Calculated properties

MgY2 in P4/mmm, (110) surface plane, film thickness 7.8 Å by WC (remark: doubtful: it includes the strain energy of another functional's geometry) => surface energy 1.11 J/m²
Ag2SnSTe2 in Cmc2_1, (100) surface plane, film thickness 6.6 Å by GGA-PBEsol => surface energy 0.17 J/m²